α-potassium hydrogen fluoride, (100) slab, terminated by a half-occupied layer of KH over F by r2SCAN -> vertical relaxation of surface potassium (negative towards the centre of the slab) -0.19 Å, vertical relaxation of surface hydrogen (negative towards the centre of the slab) -0.38 Å
L21 Fe2TiSn, (100) slab, terminated by a half-occupied layer of Fe over TiSn by r2SCAN -> vertical relaxation of surface iron (negative towards the centre of the slab) 0.06 Å